Calculated properties

1. Ir (#225), O adatom on the (111) surface, fcc-site O* at the step with bonds to 2 Ir(edge) and 1 Ir(terrace), 1 O* per 8.1 Å of close-packed B step (triangular microfacet), unreconstructed vicinal (332), 12.5 Å terraces: GGA-PBEsol (remark: not checked against measurements; on a coarse k-mesh; may be a saddle) energy above its best site at the step 0.34 eV
2. Ru-Al compound RuAl (#221), Cl adatom on the (110) surface, surface: vicinal (5 4 $\bar{1}$) (no reconstruction), step-edge direction: [1$\bar{1}$1], terrace width: 10.9 Å, coverage: 1 Cl per 10.3 Å of step, adsorption site: step, coordination: 1 Ru (step edge) + 1 Ru (terrace): GGA-PBEsol (remark: not checked against measurements; on a coarse k-mesh; may be a saddle) energy above its best site at the step 0.26 eV